Calculated properties

Calculations on the etch step (*Si)2(*SiH)SiH + HCl(g) → (*Si)2(*SiH)SiCl + H2(g) (HCl replacing H) on Si(100)-(2×1), with one H on each dimer atom (1.18 nm² cell) with transition-state theory on r2SCAN+rVV10 (remark: this method missed its lab check on barriers) yield a log10 of the reaction rate per free site (s⁻¹) from the gas at 1 Torr and 25 °C of -14.6, a log10 of the reaction rate per free site (s⁻¹) from the gas at 1 Torr and 250 °C of -6.9, a log10 of the reaction rate per free site (s⁻¹) from the gas at 1 Torr and 600 °C of -2.6, a common logarithm of the elementary-step rate constant in s⁻¹ at 25 °C, referenced to the adsorbed state of -7.9 and a common logarithm of the elementary-step rate constant in s⁻¹ at 250 °C, referenced to the adsorbed state of 0.7.
Calculations on the electron-induced loss of a singly charged fluorine cation from gas-phase SiFClBrI leaving neutral SiClBrI and 2 free electrons with CCSD(T)//ωB97X-D3(BJ) (remark: not checked against measurements) yield a thermodynamic threshold (T = 0 K) of 23.75 eV.